| Crystal | Space group | Case | Method | Result |
|---|---|---|---|---|
| PdPtH6 | R-3, #148 | - | rev-vdW-DF2 | density of states within about 0.2 eV of the Fermi level 0.135 states/eV per atom |
| Pd4InGaAl4 | C2/m, #12 | 9 GPa | MACE-MPA-0 (machine-learned potential) | volume 16.0 Å³/atom |